{"formula": "CdTe", "expt.": "band gap 1.44 eV (β, 300 K)", "xc": "hybrid DFT (HSE06)", "calculated minimum direct energy gap [eV]": 1.328}